{"formula": "rhombohedral Ir3Cu5", "sg": "R-3m", "xc": "r²SCAN", "net magnetic moment μ [Bohr magnetons per atom]": 0.0}
{"formula": "Be2PdBr6", "sg": "C2/m", "xc": "optB86b-vdW", "net magnetic moment μ [Bohr magnetons per atom]": 0.0}
{"formula": "MgCr3S4", "sg": "C2/c", "xc": "r²SCAN", "net magnetic moment μ [Bohr magnetons per atom]": 0.0}
{"formula": "Zn2In2NbN5", "sg": "R-3m", "xc": "r²SCAN", "net magnetic moment μ [Bohr magnetons per atom]": 0.0}
{"formula": "HoCoFeCl7", "sg": "C2", "xc": "r2SCAN+U+rVV10", "remark": "4f moments left out; the magnetic order is undecided", "net magnetic moment μ [Bohr magnetons per atom]": 0.1}
{"formula": "trigonal CuCd4O(OH)3Cl4", "sg": "P3m1", "xc": "r2SCAN+rVV10", "net magnetic moment μ [Bohr magnetons per atom]": 0.0}
{"formula": "orthorhombic Zr5Si4", "sg": "Pnma", "xc": "r²SCAN", "net magnetic moment μ [Bohr magnetons per atom]": 0.0}
{"formula": "tetragonal TaMn2Fe6", "sg": "I4_1/amd", "xc": "r²SCAN", "net magnetic moment μ [Bohr magnetons per atom]": 2.2}
{"formula": "tetragonal Y3Fe4Rh2Si6", "sg": "I4/mmm", "xc": "r²SCAN", "net magnetic moment μ [Bohr magnetons per atom]": 0.7}
{"formula": "triclinic Y2ZnNiSe5", "sg": "P1", "xc": "r2SCAN+rVV10", "net magnetic moment μ [Bohr magnetons per atom]": 0.0}
{"formula": "monoclinic MnNbO4", "sg": "Cc", "xc": "r2SCAN+U", "remark": "the magnetic order is undecided", "net magnetic moment μ [Bohr magnetons per atom]": 0.7}
{"formula": "Cu2AuO3", "sg": "C2", "xc": "r²SCAN", "net magnetic moment μ [Bohr magnetons per atom]": 0.0}
{"formula": "orthorhombic Ni5As4", "sg": "Pmn2_1", "xc": "r2SCAN+rVV10", "net magnetic moment μ [Bohr magnetons per atom]": 0.0}
{"formula": "orthorhombic GaTaO2", "sg": "Cmcm", "xc": "r²SCAN", "net magnetic moment μ [Bohr magnetons per atom]": 0.0}
{"formula": "orthorhombic MgAl2S4", "sg": "Pna2_1", "xc": "r²SCAN", "net magnetic moment μ [Bohr magnetons per atom]": 0.0}
{"formula": "orthorhombic Nb5Ge4", "sg": "Pnma", "xc": "r²SCAN", "net magnetic moment μ [Bohr magnetons per atom]": 0.0}